Computed values

Within DFT (r2SCAN), a cerium substitutional on zirconium (Ce_Zr) in ZrO2 (space group P42/nmc) (remark: this charge state isn't settled) is found to have a Bader charge of the Ce atom in charge state +2 of 2.43 e.
Within DFT (r2SCAN), a cerium substitutional on titanium (Ce_Ti) in cubic SrTiO3 (space group Pm-3m) is found to have a Bader charge of the Ce atom in charge state 0 of 2.30 e.
Within r2SCAN+rVV10, a cerium substitutional on molybdenum (Ce_Mo) in 2H-MoSe2 is found to have a Bader charge of the Ce atom in charge state -1 of 1.53 e and a Bader charge of the Ce atom in charge state -2 of 1.50 e.